{"formula": "magnesium-doped GaP (dopant concentration 5×10¹⁶/cm³, strain +0.28%)", "xc": "VASP (r2SCAN)", "E_bind [meV]": 48.0, "RMS radius [nm]": 2.41, "freeze-out temperature [K]": 146}
{"formula": "InP subjected to +0.5% strain with Cd impurities at a density of 1×10¹³ cm⁻³", "xc": "VASP (PBEsol)", "E_bind [meV]": 37.3, "RMS radius [nm]": 2.76, "freeze-out temperature [K]": 45.0}
{"formula": "Al-doped Si (2×10¹³ cm⁻³) under +0.315% strain", "xc": "effective-mass theory with HSE06 parameters and dopant level", "E_bind [meV]": 43.9}
{"formula": "GaP with 4×10¹⁴ cm⁻³ Cd at +0.32% strain", "xc": "VASP (PBEsol)", "E_bind [meV]": 61.6, "RMS radius [nm]": 1.98, "freeze-out temperature [K]": 92.8}